First-principles data

| formula | space group | system | theory | remark | result |
|---|---|---|---|---|---|
| Mo2AlN | P-6m2 | - | PET-MAD-S 1.6 (machine-learned potential) | - | bulk elastic modulus 198 GPa |
| orthorhombic NbRuO<sub>4</sub> (niobium ruthenium oxide) | Cmmm | superlattice period 1 + 1 | MACE-MPA-0 (machine-learned potential) | - | formation energy per atom -1.91 eV/atom |
| orthorhombic intermetallic WRu<sub>3</sub>Al<sub>2</sub> | Cmmm | - | r²SCAN | - | density of electronic states g(E) within roughly 0.4 eV on either side of the Fermi level 0.235 states/eV per atom |
| orthorhombic ordered Al<sub>0.5</sub>In<sub>0.5</sub>B<sub>2</sub> | Pmmm | superlattice period 1 + 1 | RPA@r²SCAN | doubtful: it includes the strain energy of another functional's geometry | formation energy per atom 0.32 eV/atom |
| orthorhombic intermetallic Cu<sub>3</sub>Ag<sub>3</sub>Al<sub>2</sub> | Pmm2 | superlattice period 1 + 1 | PBEsol | - | formation energy per atom -0.08 eV/atom |
| monoclinic Hg2 Mg1 S1 Se4 Te1 Zn3 | Cm | superlattice period 2 + 2 | PBEsol | - | average electron effective mass 0.06 m0 |
| tetragonal B1 C1 Pt6 Sr2 | P4mm | superlattice period 1 + 1 | revTPSS | - | density of electronic states g(E) within roughly 0.4 eV on either side of the Fermi level 0.282 states/eV per atom |
| orthorhombic intermetallic Hf<sub>2</sub>Ti<sub>2</sub>In | Pmmm | superlattice period 1 + 1 | rSCAN | doubtful: it includes the strain energy of another functional's geometry | formation energy per atom -0.08 eV/atom |
| trigonal SrCaAg<sub>2</sub>P<sub>2</sub> (strontium calcium silver phosphide) | P-3m1 | - | AM05 | - | volume 21.4 Å³ per atom |
| BeCu2SiSe2S2 | Amm2 | 1 + 1 superlattice | r²SCAN | - | calculated density 4.411 g/cm³; mean NN distance 2.207 Å; unit-cell edge length a 3.697 Å; lattice parameter b 7.255 Å; unit-cell parameter c 10.84 Å |
| monoclinic intermetallic Pd<sub>3</sub>CuIn | C2/c | - | MACE-MPA-0 (machine-learned potential) | - | volume 15.7 Å³ per atom |
| orthorhombic Ge1 La2 P1 Te2 Y2 | Cmmm | superlattice period 3 + 3 | r²SCAN | - | density of electronic states g(E) within roughly 0.4 eV on either side of the Fermi level 0.297 states/eV per atom |